First-principles data

DFT (PBEsol) run on Ga7P5Sb2 (#160) finished: ΔHf = -0.25 eV atom⁻¹
MACE-MPA-0 (machine-learned potential) run on Ti3IrPt2Si3 (P3m1) finished: ΔHf = -0.58 eV atom⁻¹